Calculations on the Mo(i) defect in rhombohedral LiNbO3 (space group R3c, no. 161) with G0W0 from r2SCAN + r2SCAN relaxation energies (remark: a lower state may be missing; less sure for a partly filled d or f shell; an unsure finite-size correction; a charge may not be stable; the host's gap is unsure; the guest may have taken a host atom's site; not converged with the cell's size; not checked against measurements) yield a (6+/5+) CTL above the VBM of 2.62 eV.

With DD-r2SCAN, we obtain for vanadium (V, which isn't a vacancy) on Si's site in 4H-SiC (space group P63mc) (on the quasi-cubic site of Si, net spin 0 μB at charge +1 and 1 μB at charge 0) a (+/0) CTL above the VBM of 1.20 eV and a donor ionization energy (+/0) of 2.30 eV.

Calculations on the Zn(i) defect in ScAl7N8 (space group Cm, no. 8) (an ordered alloy) with r2SCAN with HSE06 band edges (remark: a lower state may be missing; not converged with the cell's size; a charge may not be stable; the host's gap may be too narrow) yield an acceptor ionization energy (0/-) of 5.19 eV and a (0/-) CTL below the CBM of 0.15 eV.

Calculations on the O(Si) defect in diamond cubic Si (space group Fd-3m, no. 227) (in its lowest form at each charge) with HSE06 yield an acceptor ionization energy (0/-) of 0.90 eV, a ∂(ε(0/-1) − E_VBM)/∂P of 26 meV/GPa and a d(EC − ET)/dp, 0/-1 level of -43 meV/GPa. In the lab, Si (Fd-3m) shows a defect level above the valence band of 0.03 eV (for O, acceptor).

With DD-RSH-CAM, we obtain for the W(i) defect in alpha-AlF3 (remark: a lower state may be missing; not converged with the cell's size; spin-orbit coupling matters here, and is left out; less sure for a partly filled d or f shell; a charge may not be stable; the host's gap may be too wide; this method missed its lab check) a (+/0) CTL above the VBM of 10.21 eV and a donor ionization energy (+/0) of 5.31 eV.

Calculations on the As(O) defect in m-HfO2 (on the O site with 3 Hf neighbours at a mean 2.08 Å, net spin 0 μB at charge +3 and 1 μB at charge +2, in a metastable form at charge +3) with DD-r2SCAN (remark: it has rearranged away from the named sites; one charge is never the lowest (negative U)) yield a (3+/2+) CTL above the VBM of 3.00 eV and a (3+/2+) CTL below the CBM of 3.58 eV.

Calculations on W on Ga's site in β-Ga2O3 (space group C2/m) (on the Ga site with 6 O neighbours at a mean 2.00 Å, net spin 2 μB at charge +1 and 3 μB at charge 0) with HISS (remark: this method missed its lab check) yield a (+/0) CTL above the VBM of 4.60 eV and a donor ionization energy (+/0) of 0.79 eV.

With r2SCAN+rVV10 with spin–orbit coupling, we obtain for Se on Ga's site in free-standing monolayer GaSe (remark: such values missed their lab check) a (+/0) CTL above the VBM of 0.13 eV, a donor ionization energy (+/0) of 2.44 eV, a vacuum-aligned ε(+1/0) of -5.93 eV, an acceptor ionization energy (0/-) of 0.96 eV, a (0/-) CTL below the CBM of 1.61 eV and a vacuum-aligned ε(0/-1) of -5.10 eV.